Calculated properties

Q: What does DFT-LDA give for SrZn2Al2 (I4/mmm) (on the lattice of LaZn2Al2)?
A: The density of states within about 0.2 eV of the Fermi energy is 0.364 states/eV per atom.

Q: What does r2SCAN+rVV10 give for AgY₂Ge (Amm2)?
A: The density of states within about 0.2 eV of the Fermi energy is 0.582 states/eV per atom and the average Fermi velocity is 3.013 10⁵ m/s.

Q: What does r2SCAN+rVV10 give for Nb₂ZnB₆ (P6/mmm)?
A: The density of states within about 0.2 eV of the Fermi energy is 0.184 states/eV per atom.

Task: estimate the WC result for NiRuMo₂ (I4/mmm).
Answer: density of states within about 0.2 eV of the Fermi energy 0.549 states/eV per atom and average Fermi velocity 6.097 10⁵ m/s

Task: estimate the DFT-LDA result for SnSi5 (P3m1) (on the lattice of GeSi5).
Answer: density of states within about 0.2 eV of the Fermi energy 0.120 states/eV per atom

Task: estimate the rSCAN result for Cu₃Hf (Pm3̄m) (lattice parameters set to VCu₃ values).
Answer: density of states within about 0.2 eV of the Fermi energy 0.943 states/eV per atom and average Fermi velocity 3.444 10⁵ m/s

Task: estimate the HSE result for HfBe2 (P6/mmm).
Answer: density of states within about 0.2 eV of the Fermi energy 0.403 states/eV per atom and average Fermi velocity 6.613 10⁵ m/s

Task: estimate the r²SCAN result for CrW₂Si₂C₅ (P3m1).
Answer: density of states within about 0.2 eV of the Fermi energy 0.309 states/eV per atom, degree of spin polarisation around E_F -20.37 % and highest spin moment of any atom 1.699 Bohr magnetons

Task: estimate the HSE result for CuAuSb (F4̄3m) (lattice parameters set to AuSnSb values).
Answer: density of states within about 0.2 eV of the Fermi energy 0.371 states/eV per atom and average Fermi velocity 9.186 10⁵ m/s

Task: estimate the r²SCAN result for AgCuScY (F4̄3m) (lattice parameters set to YScAuAg values).
Answer: density of states within about 0.2 eV of the Fermi energy 0.644 states/eV per atom, average Fermi velocity 4.957 10⁵ m/s, free-carrier plasma energy averaged over all directions 4.747 eV and mean ρ_0 × λ over crystal directions 12.07 10⁻¹⁶ Ω m²

Task: estimate the HISS+SOC result for Sc2Ru3Sn (P-3m1).
Answer: density of states within about 0.2 eV of the Fermi energy 0.426 states/eV per atom

Q: What does DFT-LDA give for PtSrSb (P6₃/mmc)?
A: The density of states within about 0.2 eV of the Fermi energy is 0.753 states/eV per atom.

Q: What does OFR2 give for CuNi₂Ru (P6̄m2) ([11̄00] axis strained by -2.25%, remaining dimensions unchanged)?
A: The density of states within about 0.2 eV of the Fermi energy is 1.049 states/eV per atom and the average Fermi velocity is 3.258 10⁵ m/s.

Task: estimate the HISS result for InPd₂Li (Fm3̄m).
Answer: density of states within about 0.2 eV of the Fermi energy 0.335 states/eV per atom and average Fermi velocity 9.570 10⁵ m/s

Q: What does GAM give for vanadium (Im3̄m) (body-centred cubic before optimization)?
A: The density of states within about 0.2 eV of the Fermi energy is 1.822 states/eV per atom and the average Fermi velocity is 3.758 10⁵ m/s.

Task: estimate the r²SCAN result for Ti₆C (Cmmm) (lattice parameters set to Ti₆O values).
Answer: density of states within about 0.2 eV of the Fermi energy 0.735 states/eV per atom